First-principles data

HSE run on intermetallic Nb2Co5Ir (space group I4/mmm) finished: formation energy = 0.15 eV/atom
GGA-PBEsol run on intermetallic Sr2Pd2Ga, (100) thin film, with a thickness of about 10 Å, orientation given in the ordered crystal's own axes finished: density of states within about 0.2 eV of the Fermi level = 0.513 states/eV per atom